Calculated properties

* decomposition of CH2N* into HCN* and H* over the Mo/Si-terminated (110) facet of MoSi2 in its tetragonal phase: harmonic transition-state theory on optB88-vdW//rev-vdW-DF2 (remark: the same calculation in rev-vdW-DF2 missed its lab check on barriers) log10(k_f/s⁻¹) at 200 °C 2.7, log10(k_f/s⁻¹) at 300 °C 4.5, log10(k_f/s⁻¹) at 400 °C 5.8, log10 of the site-normalized backward rate constant in s⁻¹ at unit coverages, 300 °C 5.7
* gaseous CuI, name: copper monoiodide: ωB97M-V//ωB97X-D3(BJ) (remark: not checked against measurements) electron affinity E(optimized neutral) − E(optimized anion) 1.33 eV
* a-Zr2Al2O7, reaction Al-O + NH3 → Al-NH2 + H-O of one molecule with one Al-O bond, one reaction site chosen for a low transition state: 1.83 Å bond, attacked Al 5-fold coordinated by O, leaving O linked to 2 Al and 1 Zr, making angles of 111° and 127° with the bond: rev-vdW-DF2 on r2SCAN+rVV10 geometries (remark: barely checked against measurements; a learned potential made the glass; other bonds change too; probably about 0.2 eV too low, to judge by coupled cluster on molecules; the search is unsure in glasses with a metal; the attacked bond doesn't fully break) relative TS energy ΔE_TS (w.r.t. the gas-phase reactant and guest-free glass) 1.17 eV, activation energy relative to the molecule's lowest-energy state next to the bond 1.28 eV
* Al(CH3)Cl2(ads) → Al(CH3)Cl(ads) + Cl(ads) on the Mo(321) surface: rev-vdW-DF2 (remark: this method puts whole depositions too far uphill) reaction energy at infinite separation of the adsorbed species -0.56 eV
* cubic InAs (F-43m, cubic), V_As, +3 charge state, 1 × 10²⁰ defects per cm³, at 300 K within the relaxation time approximation, excluding scattering by free carriers: r2SCAN + T-matrix and Boltzmann transport (remark: this method missed its lab check on dopants that give free carriers; the defect's scattering is probably a little low; the host's gap nearly or wholly closes in this functional; a lower structure may have been missed; this charge state may not be the stable one) phonon frequency at 50% thermal conductivity accumulation 0.73 THz, MFP below which phonons contribute 50% of the lattice thermal conductivity 250 nm
* stack of SiO2 on Si(001) (model 2), interface no. 2: DFT-r2SCAN (remark: one small model of the interface; the same calculation in HSE06 missed its lab check) valence band edge of Si relative to that of amorphous SiO2 3.15 eV, conduction band step going from Si up to amorphous SiO2 2.46 eV
* hcp-Ru STGB (11-24)[1-100] with O solute, solute coverage of one atom per 0.65 nm²: RPBE (remark: only its sign in r2SCAN was checked against measurements) ΔW_sep per solute atom (Rice-Wang), as-cleaved solute site, negative for embrittlement -2.33 eV
* interstitial-type O defect near the boundary of non-crystalline Al2O3 on non-crystalline InGaZn4O7, depth of 5.4 Å in amorphous Al2O3 from interface 2, 1 O neighbor(s) in charge state +2, 4 Al neighbor(s) in charge state -2, E_F = E_VBM of a-InGaZn4O7, referenced to molecular O2: DFT-r2SCAN (remark: one site in one model; not converged with the cell's size; its depth differs with its charge; not checked against measurements) defect formation energy in charge state -2 2.67 eV
* Si replacing Mo at the coincidence heterointerface of the tetragonal polymorph of MoSi2, (110) face, and the Ta-terminated (0001) face of WC-prototype TaN, interface supercell with 4:9 surface cells, twist 0.1°, TaN strain components 2.8% and 2.5%, 1 antisite atom per 0.71 nm²: RPBE (remark: the same calculation in r2SCAN missed its lab check; an idealized interface, with no sites tried inside the TaN; the conductor would break within itself first) per-antisite change in the ideal work of separation (Rice–Wang), MoSi2 fracture surface, negative if embrittling -0.43 eV
* electron-impact fragmentation of GaOI gas into the cation GaI⁺ and the atomic anion O⁻: ωB97M-V//ωB97X-D3(BJ) (remark: not checked against measurements; unsure, as CCSD(T) disagrees) E_th (thermochemical, 0 K) 10.66 eV
* isolated Rb⁰–Tc⁰ atom pair, lowest electronic state found, relative to the separated-atom limit: scalar-relativistic r2SCAN (remark: not checked against measurements; r2SCAN's free Tc atom has a configuration that isn't the lowest in CCSD(T)) potential energy of interaction with the atoms 2.8 Å apart -0.539 eV
* wurtzite AlN, tantalum at an interstitial site, +5 charge state, 1 × 10²⁰ defects per cm³, excluding scattering by free carriers, isotropic average: r2SCAN + T-matrix and Boltzmann transport (remark: this method missed its lab check on dopants that give free carriers; the defect's scattering is probably a little low) κ_L reduction at room temperature 79 %, thermal resistivity increment ΔW (300 K) 11 m K/kW
* alpha-quartz SiO2 (P3_221, trigonal), phosphorus substitutional on silicon next to a germanium substitutional on silicon, charge 0, spin 1/2, about C1 symmetry, nucleus: O with 1 Si at 1.61 Å and 1 Ge at 1.83 Å, 1.83 Å from the atom with the most spin: DFT-HSE06 (remark: this charge is never the stable one) principal component of A(¹⁷O) with the smallest absolute value -61.1 MHz, ¹⁷O A-tensor eigenvalue of intermediate magnitude -61.9 MHz, largest-magnitude principal value of the ¹⁷O hyperfine tensor -154 MHz, core spin-polarisation contribution to A_iso(¹⁷O) 24.7 MHz
* pristine TiN(100), bis(ethylcyclopentadienyl)ruthenium adsorbed on a full inhibitor layer of pivalic acid (bound by tBuCOOH → C5H9O2* + ½ H2; 3.9 per nm²), slab cell with a surface area of 1.78 nm²: transition-state theory on optB88-vdW//r2SCAN+rVV10 (remark: not checked against measurements; its electronic state is in doubt; the reference layer relaxed to a lower form; with estimated vibrations) log10 of the molecular desorption rate constant in s⁻¹ at 150 °C 11.2, log10 of the molecular desorption rate constant in s⁻¹ at 250 °C 12.6
* gas-phase reaction B(OMe)3 + NH3 → B(NH2)(OMe)2 + MeOH: transition-state theory on ωB97M-V//PBE0-D3(BJ) (remark: not checked against measurements; the barrier from the reactants' complex may be much higher) base-10 logarithm of the per-molecule reaction rate in s⁻¹ at 200 °C and p(co-reactant) = 100 Pa -9.3, base-10 logarithm of the per-molecule reaction rate in s⁻¹ at 300 °C and p(co-reactant) = 100 Pa -7.2, base-10 logarithm of the per-molecule reaction rate in s⁻¹ at 400 °C and p(co-reactant) = 100 Pa -5.7
* gas-phase ion-pair formation e⁻ + SnH3(iPr) → SnH2(iPr)⁺ + H⁻ + e⁻: ωB97M-V//ωB97X-D3(BJ) (remark: not checked against measurements) E_th (thermochemical, 0 K) 9.34 eV
* the gas-phase dissociation AlMe(NHMe) → Al(NHMe) + CH3: CCSD(T)//ωB97X-D3(BJ) (remark: not checked against measurements) ΔE_diss(0 K) 1.65 eV
* amorphous Si4O5N2, one H2 molecule, at one cell's bottleneck, in a ring of 7 Si, 3 N and 4 O atoms, centred 2.16 Å from the nearest atom of the undisturbed glass, closest contact H to O 2.17 Å: r2SCAN on r2SCAN+rVV10 geometries (remark: not checked against measurements; a learned potential made the glass; the top is approximate, as no saddle converged) activation energy for permeation, from the gas phase to the top of the easiest path through the glass 0.76 eV, diffusion barrier (highest point on the lowest-barrier path through the glass, relative to the lowest-energy site) 0.78 eV
* In-substituted wurtzite GaN (8.33% cation-site substitution), (0001) film, in-plane biaxial strain -1%, a single quasi-random Ga44In4N48 configuration: DFT-r2SCAN (remark: not checked against measurements) ε_⊥(0) relative to c at fixed strain 9.61, ε_zz (static, z ∥ c) at constant strain 10.84
* electron-impact fragmentation of GaOBr gas into the cation GaO⁺ and the atomic anion Br⁻: ωB97M-V//ωB97X-D3(BJ) (remark: not checked against measurements; unsure, as CCSD(T) disagrees) E_th (thermochemical, 0 K) 9.57 eV
* added hydrogen atom in amorphous Ni50Zr50, ensemble average over cells, no zero-point contribution: RPBE on rescaled r2SCAN geometries (remark: the same calculation in r2SCAN missed its lab check on diffusion barriers; the glass itself settled at a site, which makes this unsure; for H in metallic glasses such barriers are mostly above the measured ones; a learned potential made the glass) E_a for diffusion 0.66 eV
* zinc-blende GaP (F-43m), vacancy of Ga next to interstitial H, in its lowest form at each charge: DD-r2SCAN (remark: not checked against measurements) E(0/-) - E_VBM 0.53 eV, dε(0/-1)/dP, referenced to the VBM -11 meV/GPa, pressure coefficient of the depth of the (0/-1) charge transition level below the conduction band edge -7 meV/GPa
* amorphous multicomponent oxide with In, Ga and Zn cations in a mole ratio of 1:1:2, O atom (bonded to 1 In, 1 Ga and 1 Zn; 3.41 Å from the defect) at an O vacancy (charge 0; the missing O was bonded to 1 In and 2 Zn; nearest metals In at 1.8 Å, Zn at 1.8 Å, Zn at 2.2 Å, Zn at 2.8 Å and In at 3.4 Å): DFT-r2SCAN (remark: not checked against measurements; a learned potential made the glass; with the core hole its sign may differ) initial-state O 1s core-level shift (CLS) from the mean O binding energy in the defect-free film -0.23 eV, change in the atom's initial-state O 1s binding energy on introducing the defect -0.03 eV
* 2H-MoTe2 (P6_3/mmc, hexagonal), magnesium at an interstitial site, growth conditions chosen to minimise the dopant's formation energy, Mg chemical potential -1.7 eV referenced to the element: r2SCAN+rVV10 with HSE06 band edges (remark: a lower state may be missing; not checked against measurements) defect formation energy at the valence band maximum (q = +2) 0.92 eV, defect formation energy at the valence band maximum (q = +1) 1.89 eV, defect formation energy at the valence band maximum (q = 0) 3.02 eV, formation energy (E_F = E_g/2) 2.11 eV